Computed values

Calculations on a (10-11)-oriented surface of hexagonal Zr2GaC (P6_3/mmc) with r²SCAN yield a surface energy γ of 1.94 J/m^2.
With r²SCAN+U+rVV10, we obtain for a (0 0 1)-oriented surface of monoclinic Cu2VO3(AsO4) (Cm) (remark: perhaps lowered by a distortion) a surface energy γ of 1.44 J/m^2.
With r²SCAN, we obtain for the (0001) surface of ScInSe2 (R-3m) (remark: may be polar) a surface energy γ of 0.49 J/m^2.
With r²SCAN, we obtain for the (013) surface of Y2InGaGe (Pmc21) a surface energy γ of 1.12 J/m^2.
Calculations on a (1 0 3)-oriented surface of orthorhombic ZrTiMo (Imma) with r²SCAN yield a surface energy γ of 2.12 J/m^2.
Calculations on the (103) surface of ZrCu2Si2 (I4/mmm) with r²SCAN yield a surface energy γ of 1.35 J/m^2.
Calculations on a (1 0 9)-oriented surface of tetragonal Ti2Ta3Mo4 (I4/mmm) with r²SCAN yield a surface energy γ of 2.50 J/m^2.
With r²SCAN, we obtain for a (1 1 1)-oriented surface of cubic PdAl2 (Fm-3m) a surface energy γ of 1.25 J/m^2.
Calculations on a (21-31)-oriented surface of rhombohedral LiSnBr3 (R3c) with r²SCAN+rVV10 yield a surface energy γ of 0.25 J/m^2.
With r²SCAN, we obtain for the (111) surface of Heusler Co2ZrSn (Fm-3m) a surface energy γ of 2.20 J/m^2.
Calculations on the (310) surface of Mg15PdS16 (Im-3m) with r²SCAN yield a surface energy γ of 0.66 J/m^2.
With r²SCAN, we obtain for a (1 0 5)-oriented surface of tetragonal CeFe2Si2 (I4/mmm) a surface energy γ of 1.65 J/m^2.
With r²SCAN, we obtain for a (2 0 1)-oriented surface of tetragonal TiSn4O10 (P-42_1m) a surface energy γ of 1.45 J/m^2.
With GGA-PBEsol, we obtain for a (0001)-oriented surface of Zr2CSe MAX phase a surface energy γ of 1.58 J/m^2.
Calculations on a (1 0 0)-oriented surface of cubic PdSnSe (P2_13) with r²SCAN+rVV10 yield a surface energy γ of 0.89 J/m^2.
With r²SCAN, we obtain for the (10-10) surface of 14H-SiC (P3m1) (remark: may be polar) a surface energy γ of 3.76 J/m^2. As measured, SiC (hexagonal, P63mc) has a mean surface energy of 3 J/m².
Calculations on a (1 0 0)-oriented surface of double perovskite Sr2CaTeO6 with r²SCAN yield a surface energy γ of 1.31 J/m^2.
With r²SCAN, we obtain for a (1 0 0)-oriented surface of cubic Na3Ir4Ge4 (I-43m) a surface energy γ of 1.16 J/m^2.
With r²SCAN+rVV10, we obtain for a (01-14)-oriented surface of trigonal SrCu2GeS4 (P3_221) a surface energy γ of 0.75 J/m^2.
Calculations on a (21-31)-oriented surface of rhombohedral Sc3GaO6 (R-3) with r²SCAN yield a surface energy γ of 1.40 J/m^2.
Calculations on a (0 0 1)-oriented surface of triclinic La17YSc6O36 (P1) with r²SCAN yield a surface energy γ of 1.05 J/m^2.
With r²SCAN, we obtain for the (11-1) surface of PrCuS2 (P21/c) a surface energy γ of 0.51 J/m^2.
With r²SCAN, we obtain for a (21-32)-oriented surface of hexagonal PrPt3Cu2 (P6/mmm) a surface energy γ of 1.65 J/m^2.
Calculations on a (1 1 6)-oriented surface of tetragonal Mg7Au2In (I4/mmm) with r²SCAN yield a surface energy γ of 0.81 J/m^2.